DFT results

When BaPd2O4 (I41/a) is calculated with DFT (r2SCAN), the plasma frequency is 1.78 eV, the rms Fermi velocity is 1.96 ×10⁵ m/s, the resistivity times mean free path is 32.4 ×10⁻¹⁶ Ω m², the lowest plasma frequency is 1.73 eV, the highest plasma frequency is 1.80 eV and the resistivity times mean free path along best axis is 32.1 ×10⁻¹⁶ Ω m².